orthorhombic Cs2CdSeS in Ima2 by MACE-MPA-0 (machine-learned potential) => polycrystalline shear modulus in the Voigt-Reuss-Hill approximation 6.70 GPa, modulus of elasticity (Hill average) 18.02 GPa, highest Γ-point phonon frequency of the simulation cell 228.1 cm-1, energy of mixing ΔE_mix (reference states: Cs2CdS2 and Cs2CdSe2, both in space group Ibam) -1.088 meV/atom, Hill-averaged Poisson ratio 0.345, longitudinal sound velocity vl (polycrystalline) 2.574 km/s
Y2LuF3Br6 in C2/m by HSE06+D3(BJ) => calculated Eg 4.8 eV
orthorhombic NbWMoMn in Imm2 by DFT-r2SCAN => cell parameter a 4.387 Å, b 4.393 Å, c 6.209 Å, ρ_calc 11.87 g/cm3, nearest-neighbor distance averaged over all atoms 2.687 Å, avg. distance from Mn to its 8 NNs 2.688 Å
tetragonal Sr2MnO2F2 in I4/mmm, lattice fixed to that of Sr2CuO2F2 by DFT-HSE06 (remark: doubtful: the cells may be in different spin or electronic states, so their differences needn't come from the stated change) => largest atomic spin magnetic moment 4.073 μ_B
orthorhombic Ca2SiAl in Cmcm, lattice fixed to that of Ca2GaAl by DFT-PBEsol => EPC constant λ 0.653, electron MFP at 300 K 3.663 nm
ZrSe in P-6m2, on the lattice of ZrTe by HISS => calculated Eg 0.0 eV
hexagonal Hf4ZnSnN2 in P-6m2 by DFT-PBEsol => DOS near EF (about ±0.2 eV) 0.337 states/eV per atom, polycrystalline shear modulus in the Voigt-Reuss-Hill approximation 93.22 GPa, modulus of elasticity (Hill average) 233.8 GPa, stiffness matrix element C11 279.2 GPa, stiffness matrix element C12 89.21 GPa, stiffness matrix element C13 109.0 GPa
hexagonal NiGa2Al6 in P-62m by DFT-HSE06 => bulk modulus K 87 GPa
cubic BaCaAuSb in F-43m by mTASK => effective mass of electrons 0.20 m_0
orthorhombic MnFe2Ga3 in Cmmm by DFT-PBEsol => polycrystalline shear wave velocity 2.870 km/s, ΘD (elastic) 411.4 K
HfSi2C3 in P3m1 by DFT-PBEsol (remark: without LO-TO splitting) => maximum zone-center phonon frequency (no LO-TO splitting) 842 cm-1
monoclinic Rb2SnF2Cl4 in C2/m by r²SCAN0 => calculated minimum direct band gap 6.100 eV
monoclinic Zr2CuPdAl2 in C2/m by DFT-PBEsol => electron spin polarization in an energy window around EF 9.46 %, polycrystalline shear modulus in the Voigt-Reuss-Hill approximation 70.79 GPa, modulus of elasticity (Hill average) 181.6 GPa, Hill-averaged Poisson ratio 0.282, longitudinal sound velocity vl (polycrystalline) 5.818 km/s, polycrystalline shear wave velocity 3.204 km/s
trigonal Ba3HfTiSnO9 in P3m1 by DFT-r2SCAN => ρ_calc 7.242 g/cm3, nearest-neighbor distance averaged over all atoms 2.192 Å, cell parameter a 5.796 Å, c 7.103 Å, avg. distance from Sn to its 6 NNs 2.074 Å, avg. distance from Ti to its 6 NNs 1.991 Å
tetragonal BaMg2AgIn in I4mm by DFT-r2SCAN => c-axis resistivity–mean free path product 18.88 10⁻¹⁶ Ω m²
Ta2Nb2CN3 in Amm2 by DFT-PBEsol => resistivity ρ at 300 K 20 micro-ohm cm
Li2InGaSe4 in I-4, at 6 GPa by r²SCAN+D4 => calculated Eg 2.7 eV
monoclinic CaYPt2 in C2 by DFT-HSE06 => calculated Eg 0.0 eV
BeCdSe2 in Cm, -2.25% biaxial strain in the (010) plane, other dimensions held by DFT-r2SCAN => ⟨σ∥⟩ (tension positive) -3.867 GPa
hexagonal YAlCO in P6_3mc by PET-MAD-S 1.6 (machine-learned potential) => volume 13 A^3/atom
tetragonal RhSn2 in I4/mcm, ε_biax = +2% in the (001) plane by HISS => DOS near EF (about ±0.2 eV) 0.264 states/eV per atom, ⟨σ∥⟩ (tension positive) 5.158 GPa
LaSb2B2N in I4/mmm by PET-OMAD-S (machine-learned potential) => ΔEf -0.1 eV/atom
rhombohedral LaH2Br in R-3m by r²SCAN+rVV10 => hole effective mass (harmonic mean over directions) 0.566 m_0
cubic CmNi2 in Fd-3m by DFT-PBEsol => cell parameter a 7.045 Å, ρ_calc 13.85 g/cm3, nearest-neighbor distance averaged over all atoms 2.634 Å